Simulation summary

Within r2SCAN meta-GGA, As2AuNa5 in P63/mmc is found to have a formation energy of -0.57 eV/atom.

Within r2SCAN meta-GGA, Al2BePt2 in P-3m1 is found to have a formation energy of -0.91 eV/atom.

Within r2SCAN meta-GGA, BaFeMnOSe2 in P21/m is found to have a volume of 23.3 Å³/atom.

Within HSE06 hybrid DFT, AgBr6Cs2Lu in Fm-3m is found to have a volume of 35.9 Å³/atom.